transition-state theory on rev-vdW-DF2//r²SCAN+rVV10 run on clean TiN(100) surface, reaction 2 PC4H10O3* → PC4H10O2* + PC4H9O3* + HO* at a full inhibitor layer of butylphosphonic acid (bound by BuPO3H2 → PC4H10O3* + ½ H2; 5.6 per nm²), simulation cell cross-section 1.78 nm² (remark: r2SCAN+rVV10 missed its lab check on layers' densities and losses; with estimated vibrations) finished: Arrhenius activation energy of the forward reaction (250 °C) = 2.62 eV, log10 of the rate constant of the forward reaction in s⁻¹ (250 °C) = -11.9, log10 of the forward rate per site in s⁻¹, ignoring the reverse reaction (250 °C) = -11.9